{"formula": "Si", "case": "complex formed by substitutional carbon and an interstitial fluorine atom, charge 0, spin 1/2, about Cs symmetry, nucleus: Si with 4 Si at 2.33 to 2.36 Å, 3.47 Å from the atom with the most spin, mean of 2 alike", "xc": "DD-PBE0 on HSE06 geometries", "remark": "this charge is never the stable one; probably depends on the cell's size", "spin density integrated over the atom's Voronoi cell [electrons]": 0.013}
{"formula": "β-Si3N4", "sg": "P63/m", "case": "As on N's site, charge +1, spin 1/2, on the N site with 3 Si at a mean 1.73 Å, about C3h symmetry, nucleus: Si with 4 N at 1.72 to 1.74 Å, 3.98 Å from the atom with the most spin, mean of 6 alike", "xc": "PBEsol on HSE06 geometries", "remark": "this charge is never the stable one", "spin density integrated over the atom's Voronoi cell [electrons]": 0.000}
{"formula": "3C-SiC", "sg": "F-43m, No. 216", "case": "complex formed by a vacancy on the carbon sublattice and a vacancy on the silicon sublattice, 3C polytype, charge +1, spin 3/2, about C3v symmetry, nucleus: Si with 4 C at 1.85 to 1.89 Å, 1.85 Å from the atom with the most spin, mean of 3 alike", "xc": "PBEsol on HSE06 geometries", "remark": "a state with opposed spins is lower; not HSE06's ground state", "spin density integrated over the atom's Voronoi cell [electrons]": 0.014}
{"formula": "monoclinic HfO2", "sg": "P2_1/c, No. 14", "case": "complex formed by a tin substitutional on hafnium and a vacancy on the oxygen sublattice, charge +1, spin 1/2, on the O site with 3 Hf at a mean 2.08 Å, about C1 symmetry, nucleus: Sn with 6 O at 2.07 to 2.33 Å, part of the defect and with the most spin", "xc": "DD-PBE0 on HSE06 geometries", "remark": "this charge is never the stable one", "spin density integrated over the atom's Voronoi cell [electrons]": 0.403}
{"formula": "alpha-quartz SiO2", "sg": "P3_221, No. 154", "case": "complex formed by a fluorine substitutional on oxygen and an interstitial fluorine atom, charge -1, spin 1/2, about C1 symmetry, nucleus: F with 1 Si at 1.67 Å, part of the defect, 2.8 Å from the atom with the most spin", "xc": "r2SCAN on HSE06 geometries", "remark": "this charge is never the stable one", "spin density integrated over the atom's Voronoi cell [electrons]": 0.060}